Calculated properties

r2SCAN meta-GGA run on Sc3Co2ZnIn3 in P-6 finished: ρ = 6.70 g/cm^3, formation energy with respect to competing phases = 37 meV atom⁻¹, E_coh = 3.73 eV atom⁻¹, DOS(EF) = 0.73 per eV per atom
r2SCAN meta-GGA run on K3Pd2O4 in Cmcm finished: ρ = 4.12 g/cm^3, formation energy with respect to competing phases = -40 meV atom⁻¹, E_coh = 3.62 eV atom⁻¹, DOS(EF) = 0.32 per eV per atom
r2SCAN meta-GGA run on TiWRe in Cmcm finished: ρ = 15.06 g/cm^3, formation energy with respect to competing phases = -18 meV atom⁻¹, E_coh = 7.09 eV atom⁻¹, DOS(EF) = 0.39 per eV per atom
vdW-DF-cx run on Ta4SeS in P4mm finished: ρ = 13.24 g/cm^3, formation energy with respect to competing phases = 20 meV atom⁻¹, DOS(EF) = 0.60 per eV per atom
r2SCAN meta-GGA run on SrPtO3 in Pm-3m finished: ρ = 8.64 g/cm^3, formation energy with respect to competing phases = 227 meV atom⁻¹, E_coh = 4.69 eV atom⁻¹, DOS(EF) = 0.55 per eV per atom
HSE06 hybrid DFT run on Sr4Zr3TiO12 in P-1 finished: ρ = 5.39 g/cm^3, formation energy with respect to competing phases = 14 meV atom⁻¹
r2SCAN meta-GGA run on SrIn12O19 in P63/mmc finished: ρ = 6.73 g/cm^3, formation energy with respect to competing phases = 76 meV atom⁻¹, E_coh = 4.50 eV atom⁻¹
rev-vdW-DF2 run on SrCuSF in P4/nmm finished: ρ = 5.02 g/cm^3, formation energy with respect to competing phases = -18 meV atom⁻¹
r2SCAN meta-GGA run on In3AsS2 in Immm finished: ρ = 5.96 g/cm^3, formation energy with respect to competing phases = 109 meV atom⁻¹, E_coh = 3.14 eV atom⁻¹, DOS(EF) = 0.25 per eV per atom
r²SCAN+U run on NbV3O8 in Cm finished: ρ = 4.25 g/cm^3, formation energy with respect to competing phases = 30 meV atom⁻¹
rev-vdW-DF2 run on Rh7Pt2 in C2/m finished: ρ = 14.47 g/cm^3, formation energy with respect to competing phases = 0 meV atom⁻¹, DOS(EF) = 1.43 per eV per atom
r2SCAN meta-GGA run on SnGe2O6 in C2/c finished: ρ = 5.00 g/cm^3, formation energy with respect to competing phases = 78 meV atom⁻¹, E_coh = 4.88 eV atom⁻¹
r2SCAN meta-GGA run on SrZn5 in P6/mmm finished: ρ = 6.29 g/cm^3, formation energy with respect to competing phases = 27 meV atom⁻¹, E_coh = 1.75 eV atom⁻¹, DOS(EF) = 0.33 per eV per atom
r2SCAN meta-GGA run on perovskite yttrium orthoscandate finished: ρ = 4.93 g/cm^3, formation energy with respect to competing phases = 15 meV atom⁻¹, E_coh = 7.17 eV atom⁻¹ [experimental value: density = 4.931 g/cm³ (perovskite, from unit-cell volume)]
r²SCAN+rVV10 run on ordered Ba0.5Sr0.5ZrO3 in I4mm finished: ρ = 5.78 g/cm^3, formation energy with respect to competing phases = 30 meV atom⁻¹, E_coh = 6.95 eV atom⁻¹
r2SCAN meta-GGA run on Y3SbSe2 in P-3m1 finished: ρ = 5.85 g/cm^3, formation energy with respect to competing phases = 11 meV atom⁻¹, E_coh = 5.13 eV atom⁻¹, DOS(EF) = 0.39 per eV per atom